Calculated properties

* O2 on Pt(111) at +2% strain, with oxygen at 1/4 ML: r2SCAN (VASP, free layers: 2, k points: 12, layers: 4, spin orbit: False) E_act (O2 diss.) 0.43 eV, O2 adsorption energy (dissociative) -1.59 eV, work function before O2 adsorption 5.84 eV